Compound, Space group, Method, Mean In Bader volume [Å3], Mean Sn Bader volume [Å3], Mean Bi Bader volume [Å3]
In15Sn4Bi, P4/mmm, r2SCAN meta-GGA, 26.0, 28.9, 32.4